| compound | symmetry | case | method | remark | lowest resonance frequency of phonon scattering from scattering phase shifts, sharp and broad resonances alike [THz] |
|---|---|---|---|---|---|
| ZnInGaO<sub>4</sub> (indium gallium zinc oxide) | R3m | As<sub>O</sub>, ordered configuration, O site with Ga_1Zn_3 coordination, -1 charge state | PBEsol (partly with r2SCAN force constants) + T-matrix | not checked against measurements; the defect's scattering is probably a little low; a charged defect's resonance can depend on the cell's size; the change in the bonds probably reaches beyond the atoms calculated; the real, disordered material conducts heat much less well | 1.9 |
| 4H-silicon carbide | P6<sub>3</sub>mc | I<sub>C</sub>, 4H, hexagonal C site, charge state +3 | HSE06 (partly with r2SCAN force constants) + T-matrix | not checked against measurements; the defect's scattering is probably a little low; a charged defect's resonance can depend on the cell's size; from a small supercell, whose images affect the defect strongly | 4.0 |